DFT results

HISS+SOC run on Ba2LiO2Br (R-3m, no. 166), fixed Sr2LiO2Br cell finished: theoretical electronic band gap = 5.12 eV
PBEsol run on NiAs-type titanium monosulphide, +4.5% shear deformation between [11-20] and [1-100] (remark: without LO-TO splitting) finished: maximum zone-center phonon frequency (no LO-TO splitting) = 362 1/cm
rev-vdW-DF2 run on Ga2Si2O7 (C2/m) finished: harmonic mean of the directional hole effective masses = 1.530 m₀
rVV10 run on Hf3SSe5 (P31m, no. 157) finished: average electron effective mass = 0.50 m₀
r2SCAN+D3(BJ) run on CuSiS3 (Pmma, no. 51) finished: compression modulus = 34 GPa
PET-MAD-S 1.6 (machine-learned potential) run on Cd8S7Se (P3m1, no. 156) finished: mean phonon thermal conductivity κph at a temperature of 300 K = 6.030 W/m-K, lattice thermal conductivity perpendicular to the c axis at 300 K = 6.745 W/m-K, lattice thermal conductivity in the c direction at 300 K = 4.601 W/m-K, isotopically pure lattice thermal conductivity κ_pure at 300 K, averaged over x, y and z = 6.221 W/m-K
PBEsol run on CaHfSe3 (P-1, no. 2) (remark: doubtful: differences from other cells or methods may come from unequal k-meshes, smearings or other settings) finished: lowest optical phonon frequency at Γ (imaginary shown as negative) = -37.37 1/cm
PBEsol run on MnCoNiTl (F-43m, no. 216) finished: E_form = 0.24 eV per atom
r²SCAN run on Lu4CS3 (I4/mmm, no. 139), fixed Sc4CS3 cell finished: phonon-limited basal-plane resistivity at 300 K = 13.51 micro-ohm cm, c-axis ρe-ph at 300 K = 18.18 micro-ohm cm, λep = 0.353, electronic mean free path ℓ at 300 K = 10.07 nm
SevenNet-l3i5 (machine-learned potential) run on CuIn2 (Fm-3m) finished: lowest optical phonon frequency at Γ (imaginary shown as negative) = 90.95 1/cm
r²SCAN run on MnPt3Ga2 (P-3m1) (remark: not the ground state) finished: atomic volume = 15.0 A^3/atom
BEEF-vdW run on Fe2CoSi (F-43m, no. 216), fixed Fe2CoGe cell finished: lowest optical phonon frequency at Γ (imaginary shown as negative) = 224.5 1/cm